| Compound | System | Functional | Change Δp in the outward component of the cell's electric dipole moment from the starting surface to the activated complex [e Å] | Hirshfeld charge on the reacting F atom at the transition state [e] | Hirshfeld charge on the reacting H atom at the transition state [e] | Change in surface-normal dipole per cell with products adsorbed vs. the pre-reaction surface (outward positive) [e Å] |
|---|---|---|---|---|---|---|
| Si(110), with one H on each top Si atom | etch step (*Si)(*SiH)2SiH + HF(g) → (*Si)(*SiH)SiHF + *SiH2 (HF breaking the Si-Si chain bond), 1.25 nm² cell | r2SCAN+rVV10 | -0.16 | -0.16 | 0.04 | -0.08 |